compound	symmetry	system	method	remark	result
ZrInSeS	#160	tungsten on the zirconium site, 1 out of 7	r²SCAN	doubtful: the cells may differ in a second way, such as a distortion that only some of them made, so their differences needn't come from the stated change	DOS within ~0.4 eV of E$_F$ 0.375 states/eV per atom
Ti$_3$Ta$_3$Ge$_4$	#5	arsenic on the germanium site (site 2 of 3), 1 out of 12	PBEsol	-	DOS within ~0.4 eV of E$_F$ 0.390 states/eV per atom
1T-SiTe$_2$	#164	-	HSE06	doubtful	DOS within ~0.4 eV of E$_F$ 0.280 states/eV per atom
Ti$_3$S$_4$Se$_2$	#156	-	rVV10	-	DOS within ~0.4 eV of E$_F$ 0.306 states/eV per atom
Sr$_2$IrCu$_3$Ga$_4$	#115	neutral xenon interstitial, 30-atom simulation cell	HISS	-	DOS within ~0.4 eV of E$_F$ 0.318 states/eV per atom
Ta$_5$MoIr$_6$	#38	widely separated impurity pair	HSE12+SOC	-	DOS within ~0.4 eV of E$_F$ 0.532 states/eV per atom
Ni2Ge	P63/mmc	Ta substituting for Ge, 25% Ta	HISS	-	DOS within ~0.4 eV of E$_F$ 0.374 states/eV per atom
NaIrPb$_2$O$_6$	#146	-	r²SCAN	-	DOS within ~0.4 eV of E$_F$ 0.382 states/eV per atom
KNaPtAs$_2$	#63	-	PBEsol	-	DOS within ~0.4 eV of E$_F$ 0.190 states/eV per atom
Yb2CN2O2	P-3m1	-	HSE06	-	DOS within ~0.4 eV of E$_F$ 0.775 states/eV per atom
Sr$_2$Pt$_6$BSb	#166	phosphorus on the boron site, 1 out of 4	r2SCAN+rVV10	-	DOS within ~0.4 eV of E$_F$ 0.385 states/eV per atom
Sc$_2$PdPt$_3$Zn$_3$	#8	-	r²SCAN	-	DOS within ~0.4 eV of E$_F$ 0.318 states/eV per atom; formation energy referenced to the C2/m phases of Sc$_2$Pt$_4$Zn$_3$ and Sc$_2$Pd$_4$Zn$_3$ -7.115 meV per atom
W2MoReS8	Imm2	Bi substituting for W, 1 in 4	rVV10	-	DOS within ~0.4 eV of E$_F$ 0.433 states/eV per atom
Sc$_4$Au$_2$CuGa	#166	tin on the gallium site, 1 out of 4	TM	-	DOS within ~0.4 eV of E$_F$ 0.797 states/eV per atom
Ti5V3N2	I4/mmm	-	r²SCAN	-	DOS within ~0.4 eV of E$_F$ 0.711 states/eV per atom; arithmetic mean of the Voigt and Reuss shear moduli 102.9 GPa; VRH Young's modulus 262.1 GPa; frequency of the highest optical mode at Γ in the computed cell 657.9 cm^-1; VRH Poisson's ratio 0.274; polycrystalline P-wave velocity 7.981 km s⁻¹
Zr$_4$InN$_2$	#63	-	HSE12s	-	DOS within ~0.4 eV of E$_F$ 0.319 states/eV per atom